First-principles data

tetragonal ordered W2Si0.25Ge0.75 (#89) by r²SCAN+SOC -> near-Fermi-level density of states (DOS, window half-width ≈ 0.4 eV) 0.622 states/eV per atom
HgB2Si8N8 (P-3m1) by rVV10 -> near-Fermi-level density of states (DOS, window half-width ≈ 0.4 eV) 0.462 states/eV per atom, maximum zone-centre vibrational frequency of the computational cell 1147 cm^-1